DFT results

the reaction SiCl3* → SiCl2* + Cl* on Si-terminated Mo5Si3(110) | optB88-vdW//rev-vdW-DF2 (remark: the same calculation in rev-vdW-DF2 missed its lab check) | activation barrier relative to the adsorbed reactant: 0.32 eV
reaction Ru(cyclo[C(CH(CH2)(CH3))CHCHC(CH3)CHCH])(chd)* → Ru(chd)* + cyclo[C(CH(CH2)(CH3))CHCHC(CH3)CHCH]* on Ru(10-15), chd: 1,3-cyclohexadiene | RPBE//rev-vdW-DF2 (remark: the barrier may be too low, as DFT didn't follow the whole path) | activation barrier relative to the adsorbed reactant: 0.09 eV